[DFT (LDA)] Tl2Cu3Se4 (space group Fmmm): density of states within about 0.2 eV of the Fermi energy = 0.595 states/eV per atom
[optB86b-vdW] Au8In (space group I4/mmm) (remark: doubtful): density of states within about 0.2 eV of the Fermi energy = 0.334 states/eV per atom
[HSEsol] Ba5Sn (space group P4/mmm): density of states within about 0.2 eV of the Fermi energy = 0.984 states/eV per atom
[HSE03] Co3Ni2 (space group P4/mmm), +2.25% biaxial strain in the (110) plane: density of states within about 0.2 eV of the Fermi energy = 0.468 states/eV per atom, near-EF spin polarization = -54.13 %, maximum local spin moment = 2.136 μB
[DFT-r2SCAN] Ti4MnPd3 (space group P4/mmm): density of states within about 0.2 eV of the Fermi energy = 1.044 states/eV per atom, arithmetic mean of the Voigt and Reuss shear moduli = 50.29 GPa, polycrystalline Young's modulus (Hill) = 137.4 GPa, elastic tensor component C11 = 238.4 GPa, elastic tensor component C12 = 115.4 GPa, elastic tensor component C13 = 154.8 GPa
[vdW-DF2] Pt5TiGe3 (space group Amm2), on the lattice of Pt5NiGe3: density of states within about 0.2 eV of the Fermi energy = 0.587 states/eV per atom
[r2SCAN+D3(BJ)-ATM] Sc4Ir3 (space group R-3m), -0.5% uniaxial strain along [11-20]: density of states within about 0.2 eV of the Fermi energy = 0.577 states/eV per atom
[r2SCAN+rVV10] Hf4Pt3Co (space group Pm): density of states within about 0.2 eV of the Fermi energy = 0.536 states/eV per atom
[r2SCAN+rVV10+SOC] Nb6FeBi2 (space group P-62m), -1.5% biaxial strain in the (11-20) plane: density of states within about 0.2 eV of the Fermi energy = 0.702 states/eV per atom
[DFT-r2SCAN] MoRh2Ga (space group I4/mmm): density of states within about 0.2 eV of the Fermi energy = 0.737 states/eV per atom, Fermi-surface average of vF = 3.333 10⁵ m/s
[r2SCAN+SOC] Sr2Au3Ag4 (space group Fmmm), +0.75% uniaxial strain along [001]: density of states within about 0.2 eV of the Fermi energy = 0.342 states/eV per atom
[DFT-r2SCAN] Hf4Zr2FeAs2 (space group Amm2): density of states within about 0.2 eV of the Fermi energy = 0.797 states/eV per atom
[DFT-PBEsol] Zr2TiCN2 (space group P3m1): density of states within about 0.2 eV of the Fermi energy = 0.322 states/eV per atom
[DFT (LDA)] AlCo3 (space group Pm-3m), +3% biaxial strain in the (001) plane, other dimensions held: density of states within about 0.2 eV of the Fermi energy = 1.697 states/eV per atom, Fermi-surface average of vF = 1.476 10⁵ m/s, near-EF spin polarization = -78.81 %, maximum local spin moment = 1.346 μB, magneto-crystalline anisotropy energy per atom (positive values indicate an easy axis) = 0.011 meV atom⁻¹, E_MCA/V (easy axis positive) = 0.158 MJ/m³
[DFT-r2SCAN] Co5Ga3 (space group Cmmm): density of states within about 0.2 eV of the Fermi energy = 0.389 states/eV per atom, near-EF spin polarization = -4.09 %, maximum local spin moment = 2.157 μB
[mBEEF] UMo4C4 (space group I4/m): density of states within about 0.2 eV of the Fermi energy = 0.768 states/eV per atom
[DFT (LDA)] PtSeTe (space group C2/m): density of states within about 0.2 eV of the Fermi energy = 0.393 states/eV per atom
[DFT-HSE06] Ag3C (space group P6322), on the lattice of Pd3C: density of states within about 0.2 eV of the Fermi energy = 0.495 states/eV per atom
[DFT (LDA)] Au4Bi3Sb (space group I4/mmm): density of states within about 0.2 eV of the Fermi energy = 0.502 states/eV per atom
[DFT-HSE06] Co3NiGe4 (space group C2/m): density of states within about 0.2 eV of the Fermi energy = 0.267 states/eV per atom
[DFT-r2SCAN] VNb3C2N2 (space group P3m1): density of states within about 0.2 eV of the Fermi energy = 0.572 states/eV per atom
[DFT-PBEsol] Ta2Nb3Pd (space group Cmmm): density of states within about 0.2 eV of the Fermi energy = 0.894 states/eV per atom, arithmetic mean of the Voigt and Reuss shear moduli = 66.76 GPa, polycrystalline Young's modulus (Hill) = 180.3 GPa, Hill-averaged Poisson ratio = 0.350, speed of sound (longitudinal, polycrystalline) = 4.885 km s⁻¹, vt (polycrystal) = 2.346 km s⁻¹
[DFT-HSE06] InTa3Bi5 (space group P6/mmm) (remark: doubtful: the k-mesh, or the interpolation on it, may be too coarse): density of states within about 0.2 eV of the Fermi energy = 0.421 states/eV per atom
[optB88-vdW] KCaNb2O6 (space group Cmmm), +1.5% shear strain between [010] and [001]: density of states within about 0.2 eV of the Fermi energy = 0.181 states/eV per atom